{"formula": "HfGa₇", "sg": "Fm3̄m", "xc": "DFT (PBEsol)", "remark": "without LO-TO splitting", "highest optical phonon frequency at Γ [cm-1]": 196}
{"formula": "BeHg₄Se₅", "sg": "I4̄", "xc": "DFT (r2SCAN)", "unit-cell edge length a [Å]": 9.395, "c [Å]": 5.987, "mass density [g/cm³]": 7.581, "average nearest-neighbor distance [Å]": 2.458, "minimum first-shell distance around Hg [Å]": 2.661, "longest Hg bond length in the first coordination shell [Å]": 2.704}
{"formula": "Sc₂Te₃", "sg": "C2/c", "xc": "DFT (r2SCAN)", "mass density [g/cm³]": 5.181, "average nearest-neighbor distance [Å]": 2.899, "unit-cell edge length a [Å]": 7.252, "b lattice parameter [Å]": 12.43, "c [Å]": 7.136, "conventional-cell β [degrees]": 109.6, "observed": "Sc2Te3 (phase not stated): density 5.29 g/cm³"}
{"formula": "InAl₃P₂As₂", "sg": "P4̄m2", "case": "+1% strain applied along the [110] axis", "xc": "PET-OMAD-S (machine-learned potential)", "strain energy [meV atom⁻¹]": 0.466, "uniaxial tensile stress (negative in compression) [GPa]": 0.654}
{"formula": "LaIrZn", "sg": "P-6m2", "case": "+0.8% uniaxial strain along [1-100]", "xc": "hybrid DFT (HSE06)", "calculated VBM–CBM gap [eV]": 0.00}
{"formula": "Ga₂CO", "sg": "I4̄2d", "xc": "DFT (PBEsol)", "effective mass of electrons [m₀]": 0.16}
{"formula": "SnPb₂SiO₈", "sg": "Cmmm", "xc": "DFT (LDA)", "average volume per atom [Å³/atom]": 11.6}
{"formula": "YCrF₆", "sg": "R3̄", "case": "(0001) biaxial strain, ε∥ = -4.5%, ε⊥ = 0", "xc": "DFT (r2SCAN)", "largest atomic spin magnetic moment [μ_B]": 2.550, "strain energy [meV atom⁻¹]": -3.482, "average in-plane stress (σxx + σyy)/2 (tensile > 0) [GPa]": 0.108}
{"formula": "Ti₂ZnAl₃", "sg": "R3̄m", "xc": "PET-OMat-S (machine-learned potential)", "average volume per atom [Å³/atom]": 15.8}
{"formula": "Ba₂LiAuAs₂", "sg": "P6̄m2", "case": "-1% isotropic strain within the (101̄0) plane", "xc": "HISS+SOC", "average volume per atom [Å³/atom]": 26.6}
{"formula": "Zr₆ZnP₂", "sg": "P6̄2m", "xc": "DFT (r2SCAN)", "ab-plane electron-phonon resistivity at 300 K [μΩ cm]": 94.53, "phonon-limited electrical resistivity ρc at 300 K [μΩ cm]": 35.52, "electron-phonon interaction constant lambda": 0.410, "average distance an electron travels between collisions at 300 K [nm]": 3.664}
{"formula": "BaCdOSe", "sg": "P63mc", "xc": "MACE-MPA-0 (machine-learned potential)", "average volume per atom [Å³/atom]": 26.4}
{"formula": "ZnGa₂S₂Te₂", "sg": "C2", "xc": "r2SCAN+D3(BJ)-ATM", "static k value": 10.4}
{"formula": "LaZrCo₂Pb₂", "sg": "P3̄m1", "xc": "MACE-MPA-0 (machine-learned potential)", "formation enthalpy [eV/atom]": -0.26}
{"formula": "Mg₂La₃Sn", "sg": "Cmmm", "xc": "DFT (PBEsol)", "formation enthalpy [eV/atom]": -0.35}
{"formula": "Co4Zn", "sg": "I4/m", "case": "at 16 GPa", "xc": "PET-OMat-S (machine-learned potential)", "lowest zone-centre optic mode frequency (negative when imaginary) [cm-1]": 210.4}